Computed values

## rhombohedral KAsF6 (R-3, no. 148), -1.5% uniaxial strain along [11-20]
GGA-PBE results
static dielectric constant: 6.6

## YAlO3 (R32, no. 155)
GGA-PBE results
static dielectric constant: 18.9
lab value: YAlO3 (phase not stated): static permittivity 16 (77 K, at 10 GHz)